DFT results

According to PET-OMat-S (machine-learned potential), AuIn5 (Cmmm) has a formation energy of 0.0 eV per atom.
According to MACE-MPA-0 (machine-learned potential), HfTi3O8 (C2/m) has a formation energy of -3.3 eV per atom.
According to HSE06, SnCu2Zn3O6 (P31m) has a formation energy of -1.1 eV per atom.
According to HSE06, Pb2SeTe (Fd-3m) has a formation energy of -0.5 eV per atom.